1. MeCpH adsorbed on Ir(111), MeCpH: 1-methylcyclopentadiene: detailed balance with unit sticking on RPBE//rev-vdW-DF2 (remark: the same calculation in rev-vdW-DF2 missed its lab check on binding energies) desorption rate constant at 200 °C, log10(k/s⁻¹) 11.3, desorption rate constant at 300 °C, log10(k/s⁻¹) 12.7, desorption rate constant at 400 °C, log10(k/s⁻¹) 13.6